{"compound": "Mn2Au2O5", "space_group": "P-3m1", "method": "r2SCAN+U", "density [g/cm³]": 8.99, "energy above competing phases [meV/atom]": 48, "states at Fermi level [per eV per atom]": 0.13}